DFT results

adsorbate-free hexagonal La2O3(0001), surface O atom (bonded to H and 3 La; donating an H bond to Cl; 0.4 Å above the adsorbate-free surface's top heavy atom) beside reacted HCl (split into Cl (on La) and H (on O)), surface coverage 0.83 nm⁻² by r2SCAN on r2SCAN+rVV10 geometries (remark: other products may be lower; a little less sure, as it converged slowly) => O Bader charge (core-hole state, incl. hole charge) -0.86 e
α-cristobalite SiO2 (101) with silanol number αOH = 4.9 nm⁻² (single silanols), surface O atom (bonded to Si, and to Mo of the adsorbate; 0.3 Å below the adsorbate-free surface's top heavy atom) beside the adsorbed product of the step O-MoCl4* + H2O2 → O-MoCl3(OOH)* + HCl (earlier: MoCl5 binds at O-H and loses Cl as HCl), surface coverage 0.61 nm⁻² by r2SCAN on r2SCAN+rVV10 geometries (remark: the product may have lower forms) => ground-state q_Bader(O) -1.26 e, O Bader charge (core-hole state, incl. hole charge) -0.79 e
monoclinic HfO2, Ti–N defect pair (Ti_{Hf}–N_{O}), defect charge -1, O site with CN = 4, host d(O–Hf) = 2.14–2.25 Å by r²SCAN => Q_O (Bader, single atom at r = 4.7 Å from the defect centre) -1.30 e
monoclinic ZrO2, Mg–Cl defect pair (Mg_{Zr}–Cl_{O}), defect charge -1, O site with CN = 3, host d(O–Zr) = 2.05–2.16 Å by r²SCAN => Q_O (Bader, single atom at r = 3.4 Å from the defect centre) -1.36 e, Q_Zr (Bader, single atom at r = 3.5 Å from the defect centre) 2.59 e, Q_O (Bader, single atom at r = 3.5 Å from the defect centre) -1.30 e, Q_O (Bader, single atom at r = 3.7 Å from the defect centre) -1.36 e, mean QTAIM charge q(O) of 2 atoms 3.9 Å from the centre of the defect -1.31 e, Q_Zr (Bader, single atom at r = 4.0 Å from the defect centre) 2.64 e